1. rhombohedral Co4FeSi2 in R-3m: PBEsol+SOC density of states within about 0.2 eV of the Fermi level 0.543 states/eV per atom, largest spin moment on one atom 2.595 μB, largest orbital moment on one atom, in size 0.044 μB
2. cubic Cu2Pd6B in Fm-3m, (001) in-plane biaxial strain of +2%: DFT (LDA) density of states within about 0.2 eV of the Fermi level 0.623 states/eV per atom
3. orthorhombic PtNiCo2W2Ti2 in Cmmm: hybrid DFT (HSE06) density of states within about 0.2 eV of the Fermi level 0.597 states/eV per atom
4. tetragonal Ru2LaSrGe2 in P4mm, applied [100]–[001] shear of +4.5%: HISS density of states within about 0.2 eV of the Fermi level 0.537 states/eV per atom, energy relative to the unstrained cell 4.092 meV/atom, shear stress 1.269 GPa
5. CoAg3Cu4 in Pmm2: DFT-PBEsol density of states within about 0.2 eV of the Fermi level 0.666 states/eV per atom, spin polarisation near the Fermi level -62.03 %, largest spin moment on one atom 1.346 μB
6. RaCrS2 in P4/nmm, +4.5% biaxial strain in the (001) plane: DFT-PBEsol density of states within about 0.2 eV of the Fermi level 0.222 states/eV per atom, spin polarisation near the Fermi level 94.28 %, largest spin moment on one atom 3.474 μB, magnetocrystalline anisotropy (positive for an easy axis) 0.072 meV/atom, magnetocrystalline anisotropy per volume (positive for an easy axis) 0.447 MJ/m³, orbital moment of the most magnetic element -0.026 μB
7. tetragonal Co4VSc3 in P4/mmm: DFT-PBEsol density of states within about 0.2 eV of the Fermi level 0.817 states/eV per atom
8. orthorhombic Ti3Ni2Pt3Co in Imm2: DFT-PBEsol density of states within about 0.2 eV of the Fermi level 1.218 states/eV per atom